crystal, space group, case, theory, remark, result
diamond (C), -, "Ba on a lattice site, defect conc. 1E20/cm3, q = +2, 2 unpaired e⁻, excl. free-carrier scattering", HSE06 (partly with r²SCAN force constants) + T-matrix and Boltzmann transport, "the same calculation in r2SCAN missed its lab check on dopants that give free carriers; leaves out scattering by the defect's spin or reorientation; from a small supercell, whose images affect the defect strongly", average inverse phonon lifetime due to defects at 4 THz 710 ns⁻¹; average inverse phonon lifetime due to defects at 6 THz 67 ns⁻¹; average inverse phonon lifetime due to defects at 8 THz 40 ns⁻¹; average inverse phonon lifetime due to defects at 12 THz 69 ns⁻¹; average inverse phonon lifetime due to defects at 16 THz 160 ns⁻¹; average inverse phonon lifetime due to defects at 24 THz 160 ns⁻¹
3C-SiC, -, "Re-for-C substitution, Q = +1 e, N_unpaired = 2, off-site relaxation of Re, free-carrier scattering omitted, N_defect = 1 x 10^20 cm^-3", PBEsol (partly with r²SCAN force constants) + T-matrix and Boltzmann transport, "the same calculation in r2SCAN missed its lab check on dopants that give free carriers; the defect's scattering is probably a little low; leaves out scattering by the defect's spin or reorientation; from a small supercell, whose images affect the defect strongly", average inverse phonon lifetime due to defects at 2 THz 6.4 ns⁻¹; average inverse phonon lifetime due to defects at 3 THz 240 ns⁻¹; average inverse phonon lifetime due to defects at 4 THz 500 ns⁻¹; average inverse phonon lifetime due to defects at 6 THz 95 ns⁻¹; average inverse phonon lifetime due to defects at 8 THz 180 ns⁻¹; average inverse phonon lifetime due to defects at 12 THz 170 ns⁻¹
zinc-blende GaSb, F-43m, "interstitial Zn, neutral, 1e20 defects/cm³", PBEsol (partly with r²SCAN force constants) + T-matrix and Boltzmann transport, "the same calculation in r2SCAN missed its lab check; from a small supercell, whose images affect the defect strongly; the host's gap nearly or wholly closes in this functional", average inverse phonon lifetime due to defects at 0.5 THz 0.17 ns⁻¹; average inverse phonon lifetime due to defects at 1 THz 15 ns⁻¹; average inverse phonon lifetime due to defects at 1.5 THz 59 ns⁻¹; average inverse phonon lifetime due to defects at 2 THz 43 ns⁻¹; average inverse phonon lifetime due to defects at 3 THz 68 ns⁻¹
zinc-blende AlSb, -, "P-for-Al substitution, q = +1, S = 1/2, n_def = 1 × 10²⁰ cm⁻³, no scattering by free electrons or holes", r²SCAN + T-matrix and Boltzmann transport, this method missed its lab check on dopants that give free carriers; the defect's scattering is probably a little low; leaves out scattering by the defect's spin or reorientation, average inverse phonon lifetime due to defects at 0.5 THz 0.18 ns⁻¹; average inverse phonon lifetime due to defects at 1 THz 4.6 ns⁻¹; average inverse phonon lifetime due to defects at 1.5 THz 75 ns⁻¹; average inverse phonon lifetime due to defects at 2 THz 57 ns⁻¹; average inverse phonon lifetime due to defects at 3 THz 35 ns⁻¹
ZnInGaO4, R3m, "vanadium-for-In substitution, ordered approximant, net defect charge +2 e, 1×10²⁶ defects/m³, e-ph scattering omitted", PBEsol (partly with r²SCAN force constants) + T-matrix and Boltzmann transport, "the same calculation in r2SCAN missed its lab check on dopants that give free carriers; the defect's scattering is probably a little low; the change in the bonds probably reaches beyond the atoms calculated; the real, disordered material conducts heat much less well", average inverse phonon lifetime due to defects at 1 THz 1.3 ns⁻¹; average inverse phonon lifetime due to defects at 1.5 THz 7.2 ns⁻¹
MgO, Fm-3m, "interstitial As, charge -1, no free-carrier scattering, 1e20 defects/cm³", HSE06 (partly with r²SCAN force constants) + T-matrix and Boltzmann transport, the same calculation in r2SCAN missed its lab check on dopants that give free carriers; the defect's scattering is probably a little low, average inverse phonon lifetime due to defects at 2 THz 35 ns⁻¹; average inverse phonon lifetime due to defects at 3 THz 490 ns⁻¹; average inverse phonon lifetime due to defects at 4 THz 770 ns⁻¹; average inverse phonon lifetime due to defects at 6 THz 330 ns⁻¹; average inverse phonon lifetime due to defects at 8 THz 260 ns⁻¹; average inverse phonon lifetime due to defects at 12 THz 350 ns⁻¹
zinc-blende GaAs, F-43m, "interstitial Cl, charge +1, no free-carrier scattering, 1e20 defects/cm³", r²SCAN + T-matrix and Boltzmann transport, "this method missed its lab check on dopants that give free carriers; the defect's scattering is probably a little low; rough, as an atom is too loosely held to be harmonic", average inverse phonon lifetime due to defects at 0.5 THz 0.032 ns⁻¹; average inverse phonon lifetime due to defects at 1 THz 2.9 ns⁻¹; average inverse phonon lifetime due to defects at 1.5 THz 15 ns⁻¹; average inverse phonon lifetime due to defects at 2 THz 63 ns⁻¹; average inverse phonon lifetime due to defects at 3 THz 62 ns⁻¹; average inverse phonon lifetime due to defects at 4 THz 30 ns⁻¹
zinc-blende BP, F-43m, "interstitial N atom, [defect] = 1×10²⁰ cm⁻³, q = -1, ignoring scattering from mobile carriers", HSE06 (partly with r²SCAN force constants) + T-matrix and Boltzmann transport, "the same calculation in r2SCAN missed its lab check on dopants that give free carriers; from a small supercell, whose images affect the defect strongly; rough, as an atom is too loosely held to be harmonic", average inverse phonon lifetime due to defects at 1.5 THz 0.13 ns⁻¹; average inverse phonon lifetime due to defects at 2 THz 42 ns⁻¹; average inverse phonon lifetime due to defects at 3 THz 0.61 ns⁻¹; average inverse phonon lifetime due to defects at 4 THz 2.0 ns⁻¹; average inverse phonon lifetime due to defects at 6 THz 42 ns⁻¹; average inverse phonon lifetime due to defects at 8 THz 79 ns⁻¹
monoclinic HfO2, P21/c, "Er on Hf's site, charge -1, no free-carrier scattering, 1e20 defects/cm³", r²SCAN + T-matrix and Boltzmann transport, this method missed its lab check on dopants that give free carriers; the defect's scattering is probably a little low; the host's anharmonic force constants fit less well than usual, average inverse phonon lifetime due to defects at 1.5 THz 0.44 ns⁻¹; average inverse phonon lifetime due to defects at 2 THz 1.3 ns⁻¹; average inverse phonon lifetime due to defects at 3 THz 6.4 ns⁻¹; average inverse phonon lifetime due to defects at 4 THz 16 ns⁻¹; average inverse phonon lifetime due to defects at 6 THz 21 ns⁻¹; average inverse phonon lifetime due to defects at 8 THz 47 ns⁻¹
zinc-blende ZnSe, -, "In-for-Zn substitution, [defect] = 1×10²⁰ cm⁻³, q = +1, ignoring scattering from mobile carriers", PBEsol (partly with r²SCAN force constants) + T-matrix and Boltzmann transport, the same calculation in r2SCAN missed its lab check on dopants that give free carriers; the defect's scattering is probably a little low, average inverse phonon lifetime due to defects at 0.5 THz 0.023 ns⁻¹; average inverse phonon lifetime due to defects at 1 THz 0.69 ns⁻¹; average inverse phonon lifetime due to defects at 1.5 THz 14 ns⁻¹; average inverse phonon lifetime due to defects at 2 THz 33 ns⁻¹; average inverse phonon lifetime due to defects at 3 THz 7.0 ns⁻¹
c-Si, -, "S on a lattice site, uncharged defects, concentration 1×10^20 cm^-3", r²SCAN + T-matrix and Boltzmann transport, "this method missed its lab check; rough, as its electronic state depends on the k-points; sensitive to a small gap between the defect's levels", average inverse phonon lifetime due to defects at 1 THz 1.4 ns⁻¹; average inverse phonon lifetime due to defects at 1.5 THz 11 ns⁻¹; average inverse phonon lifetime due to defects at 2 THz 71 ns⁻¹; average inverse phonon lifetime due to defects at 3 THz 240 ns⁻¹; average inverse phonon lifetime due to defects at 4 THz 130 ns⁻¹; average inverse phonon lifetime due to defects at 6 THz 120 ns⁻¹
rutile SnO2, P42/mnm, "interstitial Fe, charge +2, 4 unpaired electrons, no free-carrier scattering, 1e20 defects/cm³", PBEsol (partly with r²SCAN force constants) + T-matrix and Boltzmann transport, the same calculation in r2SCAN missed its lab check on dopants that give free carriers; the defect's scattering is probably a little low; leaves out scattering by the defect's spin or reorientation, average inverse phonon lifetime due to defects at 1.5 THz 4.1 ns⁻¹; average inverse phonon lifetime due to defects at 2 THz 21 ns⁻¹; average inverse phonon lifetime due to defects at 3 THz 100 ns⁻¹; average inverse phonon lifetime due to defects at 4 THz 120 ns⁻¹; average inverse phonon lifetime due to defects at 6 THz 120 ns⁻¹; average inverse phonon lifetime due to defects at 8 THz 160 ns⁻¹
wurtzite AlN, -, "Pd-for-Al substitution, [defect] = 1×10²⁰ cm⁻³, q = -3, ignoring scattering from mobile carriers", HSE06 (partly with r²SCAN force constants) + T-matrix and Boltzmann transport, "the same calculation in r2SCAN missed its lab check on dopants that give free carriers; the defect's scattering is probably a little low; from a small supercell, whose images affect the defect strongly; rough, as an atom is too loosely held to be harmonic", average inverse phonon lifetime due to defects at 2 THz 5.0 ns⁻¹; average inverse phonon lifetime due to defects at 3 THz 120 ns⁻¹; average inverse phonon lifetime due to defects at 4 THz 59 ns⁻¹; average inverse phonon lifetime due to defects at 6 THz 160 ns⁻¹; average inverse phonon lifetime due to defects at 8 THz 190 ns⁻¹; average inverse phonon lifetime due to defects at 12 THz 190 ns⁻¹
bixbyite In2O3, Ia-3, "Ru-for-In substitution, In site of S6 symmetry, q = +2, 3 unpaired e⁻, no free-carrier scattering, n_d = 1×10²⁰ cm⁻³", r²SCAN + T-matrix and Boltzmann transport, this method missed its lab check on dopants that give free carriers; the defect's scattering is probably a little low; leaves out scattering by the defect's spin or reorientation; the change in the bonds probably reaches beyond the atoms calculated, average inverse phonon lifetime due to defects at 0.5 THz 0.016 ns⁻¹; average inverse phonon lifetime due to defects at 1 THz 0.24 ns⁻¹; average inverse phonon lifetime due to defects at 1.5 THz 1.3 ns⁻¹; average inverse phonon lifetime due to defects at 2 THz 5.1 ns⁻¹; average inverse phonon lifetime due to defects at 3 THz 38 ns⁻¹; average inverse phonon lifetime due to defects at 4 THz 65 ns⁻¹
wurtzite ZnO, -, "interstitial As atom, [defect] = 1×10²⁰ cm⁻³, q = +3, ignoring scattering from mobile carriers", r²SCAN + T-matrix and Boltzmann transport, this method missed its lab check on dopants that give free carriers; the defect's scattering is probably a little low; the longest shear waves are probably too slow; its structure depends on the supercell's size, average inverse phonon lifetime due to defects at 0.5 THz 0.18 ns⁻¹; average inverse phonon lifetime due to defects at 1 THz 4.6 ns⁻¹